Q: What does DD-PBE0 on HSE06 geometries give for a defect pair of a calcium-for-gallium substitution and a tin-for-gallium substitution in wurtzite GaN (charge +1, spin 1/2, about C1 symmetry, nucleus: Sn with 4 N at 2.00 to 2.05 Å, part of the defect, 4.9 Å from the atom with the most spin) (remark: rough, as it's sensitive to the k-mesh; the isotropic part lacks core polarization)?
A: The isotropic ¹¹⁹Sn hyperfine coupling a is 1.16 MHz and the axial ¹¹⁹Sn hyperfine coupling b (A∥ = a + 2b) is -0.20 MHz.

Q: What does r2SCAN+rVV10 give for Ir/Ni(111) (single adatom, 1.5% biaxial tensile strain) (remark: this method missed its lab check on metal adatoms)?
A: The adsorption energy from the free atom (negative if bound) is -5.295 eV.

Task: estimate the DFT (r2SCAN) result for an In atom (neighbours O at 2.03, 2.04, 2.08, 2.25 and 2.27 Å; nearest metal In at 3.14 Å; 2.27 Å from the defect) at an O vacancy (charge +2; the missing O was bonded to 4 In; nearest metals In at 2.3 Å, In at 2.3 Å, In at 2.5 Å, In at 2.7 Å and Ga at 3.8 Å) in amorphous In-Ga oxide (In:Ga = 2:1) (remark: not checked against measurements; a learned potential made the glass; without the cell's charged background, about 0.2 eV higher per unit of positive charge; with the core hole its sign may differ).
Answer: initial-state In 1s binding-energy shift (relative to its element's mean in the defect-free film) 0.33 eV and initial-state In 1s binding-energy shift (relative to the same atom without the defect) 0.68 eV

Q: What does HISS give for a nickel-for-gallium substitution in cubic GaP (spin magnetic moments of 3 and 2 μB in charge states 0 and -1, respectively) (remark: this method missed its lab check)?
A: The transition level above valence band (0/-1) is 0.25 eV and the transition level below conduction band (0/-1) is 2.29 eV.
Experimentally, GaP (F-43m) has a defect level above the valence band of 0.5 eV (for Ni, single acceptor (0/-)) and a defect level below the conduction band of 0.82 eV (for Ni, acceptor, one of two levels).